First-principles data

compound; space group; case; functional; remark; γ_surf [J/m2]
In2Mg (10-10) surface; P-62m, #189; thickness t = 14.5 Å; DFT (LDA); doubtful: it includes the strain energy of another functional's geometry; 0.7
RbBS2; R-3c; (11-20) surface, 7.9 Å film; HISS+SOC; doubtful: it includes the strain energy of another functional's geometry; 0.2
TaTi2Ge2 (100) surface; P4/mbm, #127; thickness t = 10.2 Å; DFT-PBEsol; -; 2.6
TiWSi2C4 (11-20) surface; P3m1, #156; thickness t = 4.7 Å; PET-MAD-S 1.6 (machine-learned potential); -; 2.2
GaIn3Mg4 (110) surface; P4/mmm, #123; thickness t = 6.8 Å; PET-OMAD-S (machine-learned potential); -; 0.6
AlIrO4 (100) surface; Cmmm, #65; thickness t = 12.4 Å; DFT-r2SCAN; -; 2.5
AgCu3; P4/nmm; (100) surface, 5.5 Å film; PET-OMAD-S (machine-learned potential); -; 1.6
NiHfGe (110) surface; F-43m, #216; thickness t = 6.1 Å; DFT-r2SCAN; -; 2.4
AuCs2H5 (100) surface; I4mm, #107; thickness t = 9.3 Å; SevenNet-l3i5 (machine-learned potential); -; 0.1
Pt4Pd4Bi; I4/mmm; (100) surface, 12.7 Å film; MACE-MPA-0 (machine-learned potential); -; 1.6
NbTiC2 (110) surface; P4/mmm, #123; thickness t = 6.6 Å; DFT-PBEsol; -; 1.7
ZnPd4Pt4 (110) surface; I4/mmm, #139; thickness t = 11.6 Å; vdW-DF2; doubtful: it includes the strain energy of another functional's geometry; 1.1
Al2Zn4Sc3 (001) surface; C2/m, #12; thickness t = 14.5 Å; DFT (LDA); doubtful: it includes the strain energy of another functional's geometry; 1.5
Pd3AgTe; P21/m; (010) surface, 7.1 Å film; HISS; doubtful: it includes the strain energy of another functional's geometry; 0.8
Li2CN2 (100) surface; I4/mmm, #139; thickness t = 7.3 Å; DFT (LDA); doubtful: it includes the strain energy of another functional's geometry; 0.5
Mg4Pt2PdAg; R-3m; (11-20) surface, 4.5 Å film; DFT-HSE06; doubtful: it includes the strain energy of another functional's geometry; 1.1
GaGeSb (11-20) surface; R-3m, #166; thickness t = 8.4 Å; DFT-HSE06; doubtful: it includes the strain energy of another functional's geometry; 0.7
GaAgSr2 (010) surface; Amm2, #38; thickness t = 9.1 Å; DFT-HSE06; doubtful: it includes the strain energy of another functional's geometry; 0.6
MoTa3 (101) surface; P4/nmm, #129; thickness t = 9.4 Å; r2SCAN+SOC; doubtful: it includes the strain energy of another functional's geometry; 3.0
CuMgP (001) surface; P4/nmm, #129; thickness t = 18.3 Å; DFT (LDA); doubtful: it includes the strain energy of another functional's geometry; 0.9
Co5Pt4; I4/mmm; (110) surface, 11.1 Å film; DFT-HSE06; doubtful: it includes the strain energy of another functional's geometry; 1.1
CoPd3; I4/mmm; (100) surface, 7.6 Å film; WC; doubtful: it includes the strain energy of another functional's geometry; 2.0
SrHOI (11-20) surface; P63mc, #186; thickness t = 4.2 Å; DFT-PBEsol; -; 0.3
UNa2S3 (010) surface; C2/m, #12; thickness t = 5.9 Å; DFT-PBEsol; -; 1.1